Computed values

antipolar Pbca-ZrO₂ with 6.25% of the host cations replaced by scandium and 1.56% of the oxygen sites left vacant to compensate, epitaxially strained to the (001) plane of the polar phase at -2% biaxial strain, in its own lowest-energy orientation, single Zr₃₀Sc₂O₆₃ SQS
functional: PBEsol
remark: not checked against measurements
shortest axis of the pseudocubic unit cell: 4.949 angstrom
intermediate axis length of the pseudocubic unit cell: 5.141 angstrom
maximum pseudocubic lattice parameter: 5.251 angstrom

monoclinic (P21/c) HfO2 with Al on 12.5% of the cation sites and compensating vacancies on 3.12% of the O sites, clamped to the polar phase's (111) plane at +2% biaxial strain, in its own lowest orientation, one quasi-random Hf28Al4O62 cell
functional: PBEsol
remark: not checked against measurements; the monoclinic phase is strongly distorted
shortest axis of the pseudocubic unit cell: 5.051 angstrom
intermediate axis length of the pseudocubic unit cell: 5.135 angstrom
maximum pseudocubic lattice parameter: 5.433 angstrom